transition-state theory on r2SCAN+rVV10 run on TiN(111), with a full layer of O in the places of the next N, and H on one O in three, carrying the product of O-H* + Ru(dmbd)(CO)3 → O-Ru(CO)3(dmbd·H)*, reaction Ru(CO)3(dmbd·H)* + H2 → RuH(CO)3(dmbd·H)* + H* (with that H on an atom that held the fragment), in-plane cell area 0.93 nm², pressure of the gas 10 Pa (remark: not checked against measurements; includes a rearrangement of the surface; with estimated vibrations) finished: log10 of the prefactor of the reaction from the adsorbed state in s⁻¹ at 250 °C = 13.9, log10 of the first-order rate constant for reaction of the adsorbed species, in s⁻¹, at 250 °C = 12.5
transition-state theory on r2SCAN+rVV10 run on amorphous SiO2 with 4.1 OH per nm², reaction O-[C3H9Si]* + Co(iPr-amd)2 → O-Co(iPr-amd)* + [C3H9Si]iPr-amd (Co(iPr-amd)2 = bis(N,N'-diisopropylacetamidinato)cobalt) at a full inhibitor layer of (dimethylamino)trimethylsilane (bound by SiMe3(NMe2) + H* → SiC3H9* + C2H7N; 2.8 per nm²), 1.45 nm² cell, gas at 10 Pa (remark: not checked against measurements; a higher saddle may lie on the way; from a constrained structure, not a true saddle; one patch of a glass that a learned potential made; the slab has a lower form; with estimated vibrations) finished: log10 of the prefactor of the reaction from the adsorbed state in s⁻¹ at 250 °C = 8.1, log10 of the first-order rate constant for reaction of the adsorbed species, in s⁻¹, at 250 °C = -19.4
transition-state theory on r2SCAN+rVV10 run on W (110), bare, reaction [C4H9N]H* + HfCl4 → [C4H9N]HfCl3* + HCl at a full inhibitor layer of butylamine (bound by BuNH2 → C4H10N* + ½ H2; 6.1 per nm²), in-plane cell area 1.48 nm², pressure of the gas 10 Pa (remark: not checked against measurements; from a constrained structure, not a true saddle; with estimated vibrations) finished: log10 of the prefactor of the reaction from the adsorbed state in s⁻¹ at 250 °C = 11.3
transition-state theory on r2SCAN+rVV10 run on non-crystalline HfO2 with 6.7 surface OH groups per square nanometer, reaction O-H* + Hf(NMe2)4 → O-Hf(NMe2)3* + HNMe2 (Hf(NMe2)4 = tetrakis(dimethylamido)hafnium) at a full inhibitor layer of p-toluidine (bound by toluidine + OH* → C7H8N* + H2O; 4.2 per nm²), in-plane cell area 1.19 nm², pressure of the gas 10 Pa (remark: not checked against measurements; from a constrained structure, not a true saddle; one patch of a glass that a learned potential made; with estimated vibrations) finished: log10 of the prefactor of the reaction from the adsorbed state in s⁻¹ at 250 °C = 9.9, log10 of the first-order rate constant for reaction of the adsorbed species, in s⁻¹, at 250 °C = -46.1
transition-state theory on r2SCAN+rVV10 run on Cu (111), bare, reaction Ru(tmm)(CO)3 → Ru(tmm)(CO)2* + CO* (Ru(tmm)(CO)3 = tricarbonyl(trimethylenemethane)ruthenium) at a full inhibitor layer of octylphosphonic acid (bound by OctPO3H2 → PC8H18O3* + ½ H2; 5.4 per nm²), in-plane cell area 1.48 nm², pressure of the gas 10 Pa (remark: not checked against measurements; a surface atom is drawn up, over an unknown barrier; from a constrained structure, not a true saddle; the inhibitors move aside, over an unknown barrier; with estimated vibrations) finished: log10 of the prefactor of the reaction from the adsorbed state in s⁻¹ at 250 °C = 12.6, log10 of the first-order rate constant for reaction of the adsorbed species, in s⁻¹, at 250 °C = -50.0
transition-state theory on r2SCAN+rVV10 run on bare Mo(110), reaction HfCp2Me2 → C12H15Hf* + H* (by C-H scission; HfCp2Me2 = bis(cyclopentadienyl)dimethylhafnium), 1.12 nm² cell, gas at 10 Pa (remark: this method missed its lab check on sticking probabilities; a lower path may exist; other bonds change too; the adsorbed molecule has a nearly broken bond; the saddle may be that of another motion; with estimated vibrations) finished: log10 of the prefactor of the reaction from the adsorbed state in s⁻¹ at 250 °C = 12.2, log10 of the first-order rate constant for reaction of the adsorbed species, in s⁻¹, at 250 °C = 1.6
transition-state theory on r2SCAN+rVV10 run on (2×2)-O/Ru(0001) with 1/4 ML of O at hcp sites, reaction Ru(tmm)(CO)3 → Ru(tmm)(CO)2* + CO* (Ru(tmm)(CO)3 = tricarbonyl(trimethylenemethane)ruthenium) at a full inhibitor layer of (dimethylamino)trimethylsilane (bound by SiMe3(NMe2) → SiC3H9* + C2H6N*; 1.1 per nm²), in-plane cell area 1.76 nm², pressure of the gas 10 Pa (remark: not checked against measurements; a higher saddle may lie on the way; from a constrained structure, not a true saddle; the inhibitors move aside, over an unknown barrier; with estimated vibrations) finished: log10 of the prefactor of the reaction from the adsorbed state in s⁻¹ at 250 °C = 13.1, log10 of the first-order rate constant for reaction of the adsorbed species, in s⁻¹, at 250 °C = 8.1
transition-state theory on r2SCAN+rVV10 run on Ru(0001) surface covered by disordered RuO2 with 3.8 OH/nm² (Ru native-oxide model), reaction [C6H5N]H* + Ru(EtCp)2 → [C6H5N]Ru(EtCp)* + EtCpH (Ru(EtCp)2 = bis(ethylcyclopentadienyl)ruthenium) at a full inhibitor layer of aniline (bound by aniline + OH* → C6H6N* + H2O; 3.8 per nm²), less one molecule per cell,, in-plane cell area 1.57 nm², pressure of the gas 10 Pa (remark: not checked against measurements; one patch of a glass that a learned potential made; with estimated vibrations) finished: log10 of the prefactor of the reaction from the adsorbed state in s⁻¹ at 250 °C = 13.5, log10 of the first-order rate constant for reaction of the adsorbed species, in s⁻¹, at 250 °C = -16.7
transition-state theory on r2SCAN+rVV10 run on a-MoO3 with 4.1 OH/nm² (Mo native oxide model), reaction O-[C6H11]* + Ru(EtCp)2 → O-Ru(EtCp)* + [C6H11]EtCp (Ru(EtCp)2 = bis(ethylcyclopentadienyl)ruthenium) at a full inhibitor layer of 3-hexyne (bound by hexyne + H* → C6H11*; 2.7 per nm²), less one molecule per cell,, in-plane cell area 1.46 nm², pressure of the gas 10 Pa (remark: not checked against measurements; one patch of a glass that a learned potential made; with estimated vibrations) finished: log10 of the prefactor of the reaction from the adsorbed state in s⁻¹ at 250 °C = 13.2, log10 of the first-order rate constant for reaction of the adsorbed species, in s⁻¹, at 250 °C = -20.7
transition-state theory on r2SCAN+rVV10 run on Rh (111), bare, reaction MoO2Cl2 → MoOCl2* + O* at a full inhibitor layer of butanethiol (bound by BuSH → C4H9S* + ½ H2; 7.0 per nm²), less one molecule per cell,, in-plane cell area 0.99 nm², pressure of the gas 10 Pa (remark: not checked against measurements; an unconfirmed saddle; r2SCAN+rVV10's magnetism here may be an artefact; the reference layer relaxed to a lower form; with estimated vibrations) finished: log10 of the prefactor of the reaction from the adsorbed state in s⁻¹ at 400 °C = 12.6, log10 of the first-order rate constant for reaction of the adsorbed species, in s⁻¹, at 400 °C = 1.1